Within HSE06, the F–Ga complex (F$_{\mathrm{i}}$–Ga$_{\mathrm{Si}}$) in 4H-SiC (4H polytype, charge -1, spin 1/2, on the hexagonal site of Si, about C1 symmetry, nucleus: F with 2 Si at 1.79 to 1.97 Å and 1 Ga at 1.95 Å, part of the defect, 2.25 Å from the atom with the most spin) (remark: this charge is never the stable one) is found to have a Voronoi spin population of the atom of 0.057 electrons, a s contribution to the site's PAW-sphere spin magnetisation of 0.002 electrons and a PAW-sphere p spin population of the atom of 0.047 electrons. One impact of a neutral 5 eV F atom on fluorinated ($\bar{1}$11) surface of monoclinic HfO$_{2}$ with 18.3 fluorine atoms per square nanometer (incident along the surface normal, aim point 0.1 Å from the topmost Hf, trajectory 0.54 Å from F (1.8 Å above the top) and 0.10 Å from a top Hf, T = 0 K, depth measured down from the topmost host atom (negative above)) was studied in r²SCAN molecular dynamics (remark: the total energy wasn't well conserved; one trajectory, not a mean), where its projectile kinetic energy at 1.3 fs equals 5.02 eV, its projectile kinetic energy at 10.1 fs equals 5.06 eV, its projectile kinetic energy at 19 fs equals 3.98 eV, its projectile kinetic energy at 23.7 fs equals 1.99 eV, its projectile kinetic energy at 35.1 fs equals 1.14 eV and its projectile kinetic energy at 54.6 fs equals 1.11 eV. Within r²SCAN+rVV10, the reaction Mg-O + NH3 → Mg-NH2 + H-O of one molecule with one Mg-O bond in CaMgSi$_{2}$O$_{6}$ glass (at one 2.19 Å bond picked as typical, with the attacked Mg bonded to 6 O, and the leaving O to 1 Si, 2 Mg and 1 Ca at angles of 93°, 113° and 138° to the bond) (remark: this method missed its lab check on reaction energies; a learned potential made the glass; other bonds change too; the search is unsure in glasses with a metal) is found to have a Gibbs energy of reaction Δ$_{r}$G (25 °C, all partial pressures 1 bar) of 2.05 eV, a Gibbs energy of reaction Δ$_{r}$G (400 °C, all partial pressures 1 bar) of 2.70 eV and a Gibbs energy of reaction Δ$_{r}$G (900 °C, all partial pressures 1 bar) of 3.52 eV. Within RPBE//r²SCAN+rVV10, the ligand transfer O* + CCl4 → O-CCl3* + Cl*, which hands Cl to a top Al atom (originally bonded to 3 O) on clean α-Al$_{2}$O$_{3}$(0001) surface (cell area 1.37 nm²) (remark: not checked against measurements; the saddle may be that of another motion) is found to have a ΔE‡ relative to the adsorbed state of 0.67 eV and a transition-state energy relative to the separated reactants of 0.77 eV. An O atom (neighbours Ga at 1.78 Å (which has 3 O), Ga at 1.88 Å (5 O), Ga at 2.01 Å (5 O); 2.45 Å from the defect) at an O vacancy holding one H (charge +1; as H on metal; the missing O was bonded to 2 Ga; nearest metals Ga at 1.8 Å, Ga at 2.0 Å, Ga at 2.7 Å, In at 3.3 Å and In at 3.6 Å) in amorphous ternary oxide containing indium and gallium in a mole ratio of 1 to 2 was studied in r²SCAN (remark: not checked against measurements; a learned potential made the glass; without the cell's charged background, about 0.2 eV higher per unit of positive charge; with the core hole its sign may differ), where its initial-state ΔBE(O 1s) vs. the O mean in the defect-free film equals 0.17 eV and its initial-state O 1s core-level shift (CLS) from the same atom's binding energy in the pristine structure equals 0.36 eV. aqueous Y-O scission with H$_{2}$O$_{2}$ as the etching species (no O-O cleavage, YF$_{2}$(H$_{2}$O)-OY(OH)$_{2}$(H$_{2}$O) cluster for Y$_{2}$O$_{3}$) (3 further explicit waters, etchant at 1 mol/L, a second alternative to the lowest path found, a path on which the metal first binds the new group) was studied in ωB97M-V/SMD//B3LYP-D4 (remark: this method missed its lab check; the metal has fewer neighbors than in many solids, so may react far more easily than its film; the metal may hold too few waters; ωB97M-V's barriers on metals are below measured ones; forms with a further bridge, which can be much lower, were left out), where its Gibbs energy of activation at 25 °C taken as the largest increase from the reactants or any preceding minimum equals 51.1 kJ/mol. Zn/Ge co-doped rocksalt GaN with 12.5% Zn and 12.5% Ge on the cation sites (relaxed lattice parameters and positions (zero stress), one Ga$_{36}$Zn$_{6}$Ge$_{6}$N$_{48}$ SQS, no configurational averaging) was studied in r²SCAN+rVV10, where its mean atomic charge of Ga from Bader analysis equals 1.75 e, its mean atomic charge of Ge from Bader analysis equals 2.12 e, its mean atomic charge of Zn from Bader analysis equals 1.22 e and its mean atomic charge of N from Bader analysis equals -1.73 e. a single oxygen atom on a pristine suspended single-layer 1H-WSe$_{2}$ membrane was studied in rev-vdW-DF2 on r²SCAN+rVV10 geometries (remark: r2SCAN+rVV10 missed the one such barrier measured; a lower site may be missing; the highest hop lies on one face, not in the crossing; partly strain, at r2SCAN+rVV10's lattice constant), where its penetration barrier with respect to the deepest adsorption minimum equals 2.25 eV.